Computed values

Q: What does HSE give for a S dopant on an O site (SO) (next to 2 Ir) in Ca2Ir2O7 [I4_1/amd] (1 in 28)?
A: The density of states within about 0.4 eV of the Fermi level is 0.292 states/eV per atom.

Q: What does r²SCAN give for a neutral Pd monovacancy (VPd) (site 1 of 3) in Ca4RhPd3 [P4/mmm] (32-atom cell)?
A: The mean outward shift of the defect site's first shell of neighbours is 0.008 Å and the largest shift of a host atom is 0.034 Å.

Task: estimate the HSE result for the (100) surface of Ga4AlP4As [I-4m2] (5.8 Å film).
Answer: ionization potential 5.7 eV

Q: What does r²SCAN+rVV10 give for a neutral Y antisite on the Sc site (YSc) (site 4 of 5) in YSc5AlN7 [Cm] (28-atom cell, from the pure elements) (remark: doubtful: it includes the strain energy of another functional's geometry)?
A: The formation energy is 0.9 eV.

Task: estimate the r²SCAN result for Ba substituting for Sr in Sr2Ca6RhAg [Fm-3m] (1 in 8).
Answer: density of states within about 0.4 eV of the Fermi level 0.766 states/eV per atom

Q: What does HSE give for AgZn2 [P63/mmc]?
A: The formation energy is 0.0 eV per atom.

Q: What does r²SCAN give for a neutral H interstitial defect (H_{i}) in AgNCO [R3m] (32-atom cell, from the pure elements) (remark: doubtful: the cell's symmetry or starting geometry may have kept it from a lower structure)?
A: The formation energy is 1.9 eV.

Task: estimate the r²SCAN result for a neutral Zn monovacancy (VZn) in Sr2RuZnO6 [I4/m] (40-atom cell).
Answer: mean outward shift of the defect site's first shell of neighbours 0.099 Å and largest shift of a host atom 0.110 Å

Task: estimate the GGA-PBEsol result for a Cd dopant on a Zn site (CdZn) in SrZnGa [P6_3/mmc] (1 in 8).
Answer: substitution energy 0.0 eV

Task: estimate the r²SCAN+SOC result for a (110) slab of Pt4AuCu [P4/mmm] (7.8 Å film) (remark: doubtful: it includes the strain energy of another functional's geometry).
Answer: surface energy 1.9 J/m²

Q: What does vdW-DF2 give for a neutral S antisite on the Te site (STe) in Hf3S5Te [P31m] (54-atom cell, from the pure elements) (remark: doubtful: it includes the strain energy of another functional's geometry)?
A: The formation energy is -1.8 eV.

Q: What does r²SCAN give for a (001) slab of Mo2RuTe4 [P-1] (14.1 Å film)?
A: The surface energy is 0.2 J/m².